Calculated properties

Q: What does r2SCAN+rVV10 give for Zn6S3SeTe2 [P3m1]?
A: The volume is 22.7 Å³ per atom.

Q: What does EAM (force field) give for PtAg2 [Cmcm]?
A: The volume is 15.7 Å³ per atom.

Task: estimate the PBEsol result for AgZnAlSe3 [P1].
Answer: volume 23.5 Å³ per atom

Q: What does HSEsol give for ZrRhNiCu [Pmmm]?
A: The volume is 13.6 Å³ per atom.